{"formula": "Ba2NiReO6", "sg": "Fm-3m", "case": "(110) surface, ending in 2 O over Ba2NiReO2", "xc": "DFT-r2SCAN", "mean in-plane tensile surface stress [N/m]": -0.2}
{"formula": "Ba₃Ta₂O₈", "sg": "R3̄m, no. 166", "case": "(0001) surface plane, Ba termination above 3 O", "xc": "DFT-r2SCAN", "mean in-plane tensile surface stress [N/m]": 0.8}